Calculations on gaseous MoH2(EtCp)(SiH3) with PW6B95-D3(BJ)//ωB97X-D3(BJ) yield an E(singlet) − E(triplet) of 7.9 kJ mol⁻¹.